DFT results

[GFN1-xTB (tight binding)] Al5P4As (#160) (remark: without LO-TO splitting): highest optical phonon frequency at Γ = 428 cm-1
[PET-OMAD-S (machine-learned potential)] HfTiWSi6 (P2) (remark: without LO-TO splitting): highest optical phonon frequency at Γ = 397 cm-1
[PET-OMat-S (machine-learned potential)] In4Ga3P6As (#160) (remark: without LO-TO splitting): highest optical phonon frequency at Γ = 350 cm-1
[SevenNet-0 (machine-learned potential)] MgZn6O7 (Cm) (remark: without LO-TO splitting): highest optical phonon frequency at Γ = 558 cm-1